Compound & Space group & Method & Result \\
\hline
Tl$_{2}$PbNpF$_{8}$ & I$\bar{4}$m2 & r²SCAN+U & avg. Bader charge (Tl) 0.90 e; avg. Bader charge (Pb) 1.64 e; avg. Bader charge (Np) 2.83 e; avg. Bader charge (F) -0.78 e \\
Ti$_{2}$VIn & P4/mmm & r2SCAN meta-GGA & avg. Bader charge (Ti) 0.72 e; avg. Bader charge (V) -0.41 e; avg. Bader charge (In) -1.03 e \\
RbAmTe4 & P4/nbm & r²SCAN+rVV10 & avg. Bader charge (Rb) 0.79 e; avg. Bader charge (Am) 1.44 e; avg. Bader charge (Te) -0.56 e \\
Sr2GeSe2S2 & P21/m & r²SCAN+rVV10 & avg. Bader charge (Sr) 1.56 e; avg. Bader charge (Ge) 1.21 e; avg. Bader charge (Se) -1.03 e; avg. Bader charge (S) -1.13 e \\
Rb$_{3}$YSc$_{2}$Se$_{6}$ & C2/m & r²SCAN+rVV10 & avg. Bader charge (Rb) 0.78 e; avg. Bader charge (Y) 1.97 e; avg. Bader charge (Sc) 1.83 e; avg. Bader charge (Se) -1.33 e \\
BiCoSnO$_{5}$ & C2/c & r²SCAN+U & avg. Bader charge (Bi) 2.02 e; avg. Bader charge (Co) 1.64 e; avg. Bader charge (Sn) 2.59 e; avg. Bader charge (O) -1.25 e \\
SrLaSi$_{3}$ & Cmcm & r2SCAN meta-GGA & avg. Bader charge (Sr) 1.25 e; avg. Bader charge (La) 1.38 e; avg. Bader charge (Si) -0.88 e \\
La$_{2}$IrZn & Amm2 & r2SCAN meta-GGA & avg. Bader charge (La) 1.28 e; avg. Bader charge (Ir) -1.85 e; avg. Bader charge (Zn) -0.71 e \\
FeAu$_{2}$CrS$_{4}$ & P$\bar{3}$m1 & r2SCAN meta-GGA & avg. Bader charge (Fe) 1.01 e; avg. Bader charge (Au) 0.18 e; avg. Bader charge (Cr) 1.41 e; avg. Bader charge (S) -0.69 e \\
Cs$_{3}$AcPu$_{2}$Se$_{6}$ & C2/m & r²SCAN+rVV10 & avg. Bader charge (Cs) 0.77 e; avg. Bader charge (Ac) 2.00 e; avg. Bader charge (Pu) 1.76 e; avg. Bader charge (Se) -1.31 e \\
Ti2CrNi9 & P4/mmm & r2SCAN meta-GGA & avg. Bader charge (Ti) 1.45 e; avg. Bader charge (Cr) 0.85 e; avg. Bader charge (Ni) -0.42 e \\
Ca2FeGaO5 & Pnma & r²SCAN+U & avg. Bader charge (Ca) 1.59 e; avg. Bader charge (Fe) 1.88 e; avg. Bader charge (Ga) 1.88 e; avg. Bader charge (O) -1.39 e \\
Nb$_{12}$IrPt$_{3}$ & Pmmm & r2SCAN meta-GGA & avg. Bader charge (Nb) 0.72 e; avg. Bader charge (Ir) -2.25 e; avg. Bader charge (Pt) -2.13 e \\
Y$_{6}$GeAs$_{3}$S$_{2}$ & C2/m & r2SCAN meta-GGA & avg. Bader charge (Y) 1.80 e; avg. Bader charge (Ge) -2.04 e; avg. Bader charge (As) -1.88 e; avg. Bader charge (S) -1.56 e \\
TaMnB & P-62m & r2SCAN meta-GGA & avg. Bader charge (Ta) 1.37 e; avg. Bader charge (Mn) -0.05 e; avg. Bader charge (B) -1.32 e \\
CaFeRhC$_{2}$ & I$\bar{4}$m2 & r2SCAN meta-GGA & avg. Bader charge (Ca) 1.44 e; avg. Bader charge (Fe) 0.62 e; avg. Bader charge (Rh) 0.10 e; avg. Bader charge (C) -1.08 e \\
Na8AmSi6O18 & R-3m & r2SCAN meta-GGA & avg. Bader charge (Na) 0.89 e; avg. Bader charge (Am) 2.49 e; avg. Bader charge (Si) 3.32 e; avg. Bader charge (O) -1.64 e \\
Na4PbCl6 & Cmcm & r2SCAN meta-GGA & avg. Bader charge (Na) 0.88 e; avg. Bader charge (Pb) 1.36 e; avg. Bader charge (Cl) -0.82 e \\
ScZr3N & P21/c & r2SCAN meta-GGA & avg. Bader charge (Sc) 1.07 e; avg. Bader charge (Zr) 0.30 e; avg. Bader charge (N) -1.96 e \\
C32H22Cl2N2O4Pd & P-1 & r²SCAN+rVV10 & avg. Bader charge (N) -1.24 e; avg. Bader charge (H) 0.13 e; avg. Bader charge (Pd) 0.75 e; avg. Bader charge (C) 0.15 e; avg. Bader charge (O) -1.23 e; avg. Bader charge (Cl) -0.56 e \\
CaAuGaAl & Amm2 & r2SCAN meta-GGA & avg. Bader charge (Ca) 1.37 e; avg. Bader charge (Au) -2.22 e; avg. Bader charge (Ga) -0.25 e; avg. Bader charge (Al) 1.10 e \\
CsBe$_{4}$(BO$_{3}$)$_{3}$ & Pnma & r2SCAN meta-GGA & avg. Bader charge (Cs) 0.89 e; avg. Bader charge (Be) 1.76 e; avg. Bader charge (B) 2.42 e; avg. Bader charge (O) -1.69 e \\
CuSiO$_{3}$·H$_{2}$O dioptase & - & r²SCAN+U & avg. Bader charge (Cu) 1.29 e; avg. Bader charge (H) 0.63 e; avg. Bader charge (Si) 3.33 e; avg. Bader charge (O) -1.47 e \\
Y$_{5}$Mg$_{4}$Ag & P4/mmm & r2SCAN meta-GGA & avg. Bader charge (Y) 1.12 e; avg. Bader charge (Mg) -0.91 e; avg. Bader charge (Ag) -1.93 e \\
CaRhIrP$_{2}$ & P3$_{2}$21 & r2SCAN meta-GGA & avg. Bader charge (Ca) 1.46 e; avg. Bader charge (Rh) -0.30 e; avg. Bader charge (Ir) -0.61 e; avg. Bader charge (P) -0.27 e \\
MgHf12In3 & P4/mmm & r2SCAN meta-GGA & avg. Bader charge (Mg) 1.48 e; avg. Bader charge (Hf) 0.20 e; avg. Bader charge (In) -1.28 e \\
Ni$_{4}$CuZn$_{3}$ & R$\bar{3}$m & r2SCAN meta-GGA & avg. Bader charge (Ni) -0.18 e; avg. Bader charge (Cu) -0.01 e; avg. Bader charge (Zn) 0.25 e \\
LaMg$_{2}$Zn$_{2}$Ga$_{2}$ & R$\bar{3}$m & r2SCAN meta-GGA & avg. Bader charge (La) 1.41 e; avg. Bader charge (Mg) 1.44 e; avg. Bader charge (Zn) -0.59 e; avg. Bader charge (Ga) -1.56 e \\
LaRu$_{2}$Al$_{3}$ & Cmcm & r2SCAN meta-GGA & avg. Bader charge (La) 1.43 e; avg. Bader charge (Ru) -2.74 e; avg. Bader charge (Al) 1.35 e \\
RaSrAm$_{2}$O$_{6}$ & P2$_{1}$/m & r2SCAN meta-GGA & avg. Bader charge (Ra) 1.59 e; avg. Bader charge (Sr) 1.63 e; avg. Bader charge (Am) 2.27 e; avg. Bader charge (O) -1.30 e \\
NaAl(CN$_{2}$)$_{2}$ & Pbcn & r2SCAN meta-GGA & avg. Bader charge (Na) 0.87 e; avg. Bader charge (Al) 2.56 e; avg. Bader charge (C) 1.80 e; avg. Bader charge (N) -1.76 e \\
Ti$_{3}$CO$_{3}$ & P2$_{1}$/m & r2SCAN meta-GGA & avg. Bader charge (Ti) 1.95 e; avg. Bader charge (C) -1.97 e; avg. Bader charge (O) -1.30 e \\